Computed values

Crystal	Symmetry	Method	Remark	Result
Sr2AgTl	P21/m	PET-OMat-S (machine-learned potential)	doubtful: it relaxed to a cell whose proportions differ from the given one's by over 8%; without LO-TO splitting	top zone-centre optical mode 108 cm^-1
Fe2 Ni2 Pt3	#8	PET-OMat-S (machine-learned potential)	-	ΔEf -0.11 eV/atom